{"compound": "Au3V", "space_group": "P4/nmm, No. 129", "system": "(100) facet, 7.8 Å film", "method": "r2SCAN", "average nearest-neighbor distance ⟨dNN⟩ [angstrom]": 2.649, "film thickness (nucleus to nucleus) [angstrom]": 6.715, "shortest interatomic distance [angstrom]": 2.322}
{"compound": "WTiO5", "space_group": "Cm, No. 8", "system": "(010) facet, 9.4 Å film", "method": "HSE06", "average nearest-neighbor distance ⟨dNN⟩ [angstrom]": 1.763, "film thickness (nucleus to nucleus) [angstrom]": 8.297, "shortest interatomic distance [angstrom]": 1.655}
{"compound": "Ga4Ir5Nb", "space_group": "P4/mmm, No. 123", "system": "(110) facet, 8.3 Å film", "method": "r2SCAN", "average nearest-neighbor distance ⟨dNN⟩ [angstrom]": 2.568, "film thickness (nucleus to nucleus) [angstrom]": 6.918, "shortest interatomic distance [angstrom]": 2.462}
{"compound": "Au3Ti2", "space_group": "P4/nmm, No. 129", "system": "(100) facet, 10.1 Å film", "method": "PBEsol", "average nearest-neighbor distance ⟨dNN⟩ [angstrom]": 2.681, "film thickness (nucleus to nucleus) [angstrom]": 8.460, "shortest interatomic distance [angstrom]": 2.641}
{"compound": "Cu5Au", "space_group": "P-62m, No. 189", "system": "(10-10) facet, 7.8 Å film", "method": "r2SCAN", "average nearest-neighbor distance ⟨dNN⟩ [angstrom]": 2.486, "film thickness (nucleus to nucleus) [angstrom]": 6.288, "shortest interatomic distance [angstrom]": 2.425}
{"compound": "Ni9Pt2Mn", "space_group": "P-3m1, No. 164", "system": "(0001) facet, 6.2 Å film", "method": "PBEsol", "average nearest-neighbor distance ⟨dNN⟩ [angstrom]": 2.478, "film thickness (nucleus to nucleus) [angstrom]": 4.118, "shortest interatomic distance [angstrom]": 2.468}
{"compound": "RhCu3Ga3", "space_group": "P63/m", "system": "(0001) surface, 8.2 Å film", "method": "r2SCAN", "average nearest-neighbor distance ⟨dNN⟩ [angstrom]": 2.549, "film thickness (nucleus to nucleus) [angstrom]": 6.697, "shortest interatomic distance [angstrom]": 2.494}
{"compound": "RuPt2Al4", "space_group": "R-3m", "system": "(11-20) surface, 10.5 Å film", "method": "r2SCAN", "average nearest-neighbor distance ⟨dNN⟩ [angstrom]": 2.529, "film thickness (nucleus to nucleus) [angstrom]": 8.432, "shortest interatomic distance [angstrom]": 2.507}
{"compound": "ScPt2Zn", "space_group": "P4/mmm", "system": "(110) surface, 9.3 Å film", "method": "r2SCAN", "average nearest-neighbor distance ⟨dNN⟩ [angstrom]": 2.687, "film thickness (nucleus to nucleus) [angstrom]": 7.220, "shortest interatomic distance [angstrom]": 2.643}
{"compound": "BiMoTi4", "space_group": "C2/m, No. 12", "system": "(010) facet, 6.8 Å film", "method": "r2SCAN", "average nearest-neighbor distance ⟨dNN⟩ [angstrom]": 2.688, "film thickness (nucleus to nucleus) [angstrom]": 5.811, "shortest interatomic distance [angstrom]": 2.596}
{"compound": "AuMg2Ba", "space_group": "Cmcm, No. 63", "system": "(001) facet, 4.2 Å film", "method": "r2SCAN", "average nearest-neighbor distance ⟨dNN⟩ [angstrom]": 2.911, "film thickness (nucleus to nucleus) [angstrom]": 2.979, "shortest interatomic distance [angstrom]": 2.778}
{"compound": "La2RuCo3", "space_group": "P63/mmc", "system": "(10-10) surface, 4.4 Å film", "method": "PBEsol", "average nearest-neighbor distance ⟨dNN⟩ [angstrom]": 2.516, "film thickness (nucleus to nucleus) [angstrom]": 3.469, "shortest interatomic distance [angstrom]": 2.253}